{"compound": "ScHCp2 adsorbed on Al/Sc-terminated Al3Sc(111)", "method": "rev-vdW-DF2", "length of the Sc–H bond in the adsorbed state [Å]": 2.05}